Simulation summary

We ran HSE06 (partly with r2SCAN force constants) + T-matrix and Boltzmann transport on substitutional W on the Si site in 3C-silicon carbide (BTE-RTA, T = 300 K, q = +2, n$_{def}$ = 1e20 cm⁻³, carrier-phonon scattering not included) (remark: the same calculation in r2SCAN missed its lab check on dopants that give free carriers; the defect's scattering is probably a little low; from a small supercell, whose images affect the defect strongly) and found that its phonon frequency at 50% cumulative lattice thermal conductivity is 3.1 THz and its Λ$_{ph}$ at 50% cumulative κ$_{ph}$ is 130 nm. When the beryllium–tantalum neutral-atom pair in isolation (lowest-energy electronic solution found, classical scattering integral over the repulsive part of the pair potential, energy as E$_{CM}$) is calculated with scalar-relativistic PBE0 (remark: not checked against measurements), the momentum-transport cross section for collisions at 100 eV is 2.35 Å², the momentum-transport cross section for collisions at 300 eV is 1.32 Å², the momentum-transport cross section for collisions at 1000 eV is 0.616 Å² and the momentum-transport cross section for collisions at 3000 eV is 0.271 Å². We ran r2SCAN meta-GGA on substitutional Cl on the O site in monoclinic zirconia (space group #14) (net charge +1, at the O lattice position having 3 Zr atoms 2.05 to 2.16 Å away) (remark: such values missed their lab check) and found that its initial-state O 1s core-level binding energy shift relative to the pristine crystal for an atom 2.6 Å from the defect center is 0.10 eV, its oxygen 1s initial-state core-level shift (CLS) in binding energy with respect to the pristine crystal, for the one atom with the lower value among 2 inequivalent types 2.7 Å from the center of the defect is 0.01 eV, its O 1s BE shift vs. defect-free bulk in the initial-state approximation (single atom 2.7 Å from the defect centre, higher-valued of 2 environments at this distance) is 0.21 eV, its oxygen 1s initial-state core-level shift (CLS) in binding energy with respect to the pristine crystal, for the one atom with the lower value among 2 inequivalent types 2.8 Å from the center of the defect is 0.16 eV, its O 1s BE shift vs. defect-free bulk in the initial-state approximation (single atom 2.8 Å from the defect centre, higher-valued of 2 environments at this distance) is 0.22 eV and its mean initial-state O 1s binding energy shift from the pristine crystal for 2 atoms at 3.0 Å from the defect centre, 3rd highest in value of 3 inequivalent sets there is 0.11 eV. We ran r2SCAN + one-dimensional multiphonon theory with HSE06 coupling on substitutional Os on the Si site in alpha-quartz silica (space group #154) (net spin moment: 1 μB for charge +1, 0 μB for charge 0) (remark: the spin is unsure; from an extrapolated curve; such values missed their lab check badly, and real capture can be far faster) and found that its hole-capture cross section of the 0 charge state at 300 K, direct multiphonon process is 3.8e-20 cm². We ran HSE06+rVV10 on r2SCAN+rVV10 geometries on one Ti atom on free-standing monolayer 1H-WSe2 with a vacancy of one W and three of its Se neighbours (cut from the upper face) (remark: not checked against measurements; assumes that the spin changes freely; leaving the opening costs more) and found that its top-to-bottom penetration barrier (E$_{b}$) from the as-landed adsorbed state is 0.12 eV and its through-sheet diffusion barrier from below, starting at the landing site is 0.00 eV. We ran r2SCAN-D4/SMD//B3LYP-D4 on Ga–P oxidation by Cl$_{2}$(aq) in GaP modeled as the Ga(OH)$_{2}$(H$_{2}$O)-PH$_{2}$ cluster (reactants plus 3 explicit H2O, etchant conc. 1 M, multistep oxidative route) (remark: this method missed its lab check; includes the metal's uptake of water; the metal may hold too few waters) and found that its G(reactant complex) − G(separated reactants) at 25 °C is -11.0 kJ/mol, its Gibbs energy of the first intermediate relative to the separated reactants (with the bond whole and no new group other than water on the metal after the oxidant has split, 25 °C) is -203.2 kJ/mol, its Gibbs energy of the second intermediate relative to the separated reactants (with the bond whole and no new group other than water on the metal after the oxidant has split, 25 °C) is -231.9 kJ/mol, its Gibbs energy of the third intermediate relative to the separated reactants (with the bond whole and a new group other than water on the metal after the oxidant has split, 25 °C) is -238.0 kJ/mol, its ΔG(TS4) vs. separated reactants (Ga–P cleavage, 25 °C) is -229.8 kJ/mol and its relative Gibbs energy of the post-reaction complex (25 °C, separated reactants as zero) is -345.5 kJ/mol. We ran DFT (PBEsol) on CaF2-type Ga$_{2}$Pt and found that its cell parameter a is 5.921 angstrom. Experimentally, it has a = 5.91 Å (C1 (fluorite or antifluorite type)). When the aqueous oxidation of the Ge-Si bond of Ge(SiH3)(OH)2-SiH3 (a cluster model of SiGe) by H2O2 with F⁻ (3 further explicit waters, etchant at 1 mol/L, its parts already together, multistep oxidation) is calculated with r2SCAN-D4/SMD//B3LYP-D4 (remark: this method missed its lab check; no saddle was found, so a constrained structure stands in for it), the Gibbs free energy of the first transition state (Si-F bond formation) relative to the separated reactants at 25 °C is 40.0 kJ/mol. When the etch step (*Si)SiF3 + HF(g) + NH3(g) → *SiH + NH3(g) + SiF4(g) (HF breaking the last Si-Si back bond, with NH3 as the proton's relay; once the site has reacted with 2 HF) on Si(110):H (1 H per top Si) (computational cell spanning 1.25 nm² in the surface plane) is calculated with HSE06-D3(BJ)//r2SCAN+rVV10 with a ωB97M-V cluster correction (remark: not checked against measurements), the combined adsorption energy E$_{ads}$ of both molecules in the pre-reaction complex (negative if favourable) is -0.83 eV. When the Σ3 (112)[1-10] symmetric tilt grain boundary in fluorite CoSi2 is calculated with r2SCAN + Landauer transport (remark: this method missed its lab check on pure metals' clean boundaries), the area-specific resistance is 1.73 fΩ m², the mean electron reflection probability is 58.4 % and the ballistic Landauer conductance per unit area is 0.3371 ×10¹⁵ S/m². We ran PBEsol on HSE06 geometries on Al on Ga's site next to a vacancy of Ga in wurtzite GaN (space group P63mc) (charge 0, spin 3/2, about Cs symmetry) and found that its total net spin on aluminum atoms is 0.00 electrons, its total net spin on gallium atoms is 0.01 electrons and its total net spin on nitrogen atoms is 2.98 electrons. We ran r2SCAN+rVV10 on wurtzite AlN doped with 50% Sc on the cation sites ((0001)-oriented film at +2% biaxial strain, single Al$_{24}$Sc$_{24}$N$_{48}$ special quasirandom structure) and found that its mean net Bader charge of Al is 2.50 e, its mean net Bader charge of Sc is 1.89 e and its mean net Bader charge of N is -2.19 e. When substitutional P on the O site in baddeleyite-type hafnium oxide (3-fold O site, q = +5, relaxed to an off-site P_i–V_O-like geometry, no phonon–carrier scattering, defect density 1e20 cm⁻³, isotropic average) is calculated with HSE06 (partly with r2SCAN force constants) + T-matrix and Boltzmann transport (remark: the same calculation in r2SCAN missed its lab check on dopants that give free carriers; the defect's scattering is probably a little low; the host's anharmonic force constants fit less well than usual), the κ$_{L}$ (300 K, defect IFC perturbation only) is 8.87 W/mK. When Mg on C's site in C (space group Fd-3m) (charge 0, spin 1, about C3v symmetry, nucleus: C with 4 C at 1.49 to 1.56 Å, 1.49 Å from the atom with the most spin, mean of 6 alike) is calculated with PBEsol on HSE06 geometries (remark: not a gapped ground state in this method), the isotropic ¹³C hyperfine coupling constant is -4.64 MHz, the ¹³C anisotropic hyperfine parameter b (A∥ = a + 2b) is 1.11 MHz and the N↑ − N↓ in the atom's Voronoi cell is 0.013 electrons. When gaseous In(acac)3 (name: tris(acetylacetonato)indium) is calculated with binary-encounter-Bethe (BEB) theory on Hartree-Fock orbitals with an ωB97M-V threshold (remark: not checked against measurements), the rate coefficient for ionization by electron impact (Maxwell–Boltzmann distribution, k_BT_e = 2 eV) is 1.3e-15 m³/s, the rate coefficient for ionization by electron impact (Maxwell–Boltzmann distribution, k_BT_e = 3 eV) is 8.7e-15 m³/s, the rate coefficient for ionization by electron impact (Maxwell–Boltzmann distribution, k_BT_e = 5 eV) is 5.3e-14 m³/s and the rate coefficient for ionization by electron impact (Maxwell–Boltzmann distribution, k_BT_e = 10 eV) is 2.8e-13 m³/s. When polar orthorhombic (Pca21) HfO2 with Y on 6.25% of the cation sites, Ce on 3.12% of the cation sites and compensating vacancies on 1.56% of the O sites (stress-free, one quasi-random Hf29Y2CeO63 cell, uniform polarization reversal with oxygen crossing the cation planes, through Pbcm) is calculated with r2SCAN+rVV10 (remark: not checked against measurements), the switching barrier E$_{b}$ is 161.0 meV per formula unit, the total energy change on polarization reversal with the dopant configuration frozen is 15.1 meV per formula unit and the spontaneous polarization P$_{s}$ (half the switched charge along c) is 68.6 μC/cm2. When As-doped wurtzite GaN (8.33% anion substitution) (variable-cell relaxation to zero stress, Ga$_{48}$N$_{44}$As$_{4}$ supercell) is calculated with r2SCAN+rVV10 (remark: the same calculation in HSE06 missed its lab check), the calculated band-gap energy (counting any defect levels) is 1.72 eV. When the gas-phase reaction PH2(OiPr) → PH + iPrOH is calculated with transition-state theory on r2SCAN-D4//PBE0-D3(BJ) (remark: not checked against measurements; the products need a change of spin), the log10(k∞/s⁻¹) at 200 °C is -14.5, the log10(k∞/s⁻¹) at 300 °C is -9.6 and the log10(k∞/s⁻¹) at 400 °C is -6.1. We ran RPBE//rev-vdW-DF2 on the surface dissociation step CH$_{2}$NCH$_{2}$* + * → CH$_{2}$NCH* + H* on Ni/Si-terminated NiSi(111) and found that its activation barrier relative to the adsorbed reactant is 1.30 eV. We ran harmonic transition-state theory on r2SCAN+rVV10//rev-vdW-DF2 on MoNCl$_{2}$* → MoNCl* + Cl* on the Mo/N-terminated β-Mo$_{2}$N(001) surface (remark: the same calculation in rev-vdW-DF2 missed its lab check on barriers) and found that its log10 k$_{fwd}$ (s⁻¹) at 200 °C is 8.6, its log10 k$_{fwd}$ (s⁻¹) at 300 °C is 9.3, its log10 k$_{fwd}$ (s⁻¹) at 400 °C is 9.9 and its log10 of the reverse rate constant in s⁻¹ at 300 °C, per site at unit coverages is 6.8. When the reaction MoF6 → MoF5* + F* at a full inhibitor layer of acetic acid (bound by AcOH + OH* → C2H3O2* + H2O; 5.4 per nm²), less one molecule per cell, on OH-terminated amorphous Al$_{2}$O$_{3}$ (7.2 OH nm⁻²) (cell footprint 1.11 nm²) is calculated with r2SCAN+rVV10 (remark: one patch of a glass that a learned potential made; the reference layer relaxed to a lower form; the slab has a lower form), the transition-state Mo–O distance (reacting atoms) is 2.08 angstrom, the transition-state F–Al distance (reacting atoms) is 1.87 angstrom and the transition-state Mo–F distance (reacting atoms) is 2.62 angstrom. When polar Pca2₁ Hf$_{0.5}$Zr$_{0.5}$O$_{2}$ containing La on 6.25% of cation sites together with compensating O-site vacancies on 1.56% of O sites ((111) layer under equibiaxial strain of +2%, one Hf$_{15}$Zr$_{15}$La$_{2}$O$_{63}$ special quasi-random cell, domain-wall-free switching through Pbcm with oxygen displaced across the cation layers) is calculated with r2SCAN+rVV10, the saddle-point volume per cation site is 34.40 Å3 and the calculated band-gap energy (at the transition state) is 4.07 eV. We ran HSE06 on r2SCAN geometries on a Zn atom (bonded to 4 O; 2.35 Å from the defect) at interstitial H (charge +1; as a hydroxyl; nearest metals Zn at 2.3 Å, Zn at 2.6 Å, Zn at 2.7 Å, In at 2.8 Å and In at 2.8 Å) in amorphous oxide with a metal composition of In:Ga:Zn = 4:2:3 (remark: such values missed their lab check; a learned potential made the glass) and found that its ⁶⁷Zn NQCC (C_Q) is -13.9 MHz. When an O atom (bonded to 2 Si at 1.62 Å with an angle of 121°; 5.1 Å into the amorphous SiO2 from the interface) in a stack of SiO$_{2}$-capped Si$_{0.75}$Ge$_{0.25}$(110) pseudomorphically strained to silicon is calculated with r2SCAN ΔSCF on HSE06 geometries (remark: atoms' shifts narrowly missed their lab check; one small model of the interface), the O 1s binding energy shift relative to the average inside the amorphous SiO$_{2}$ is -0.07 eV.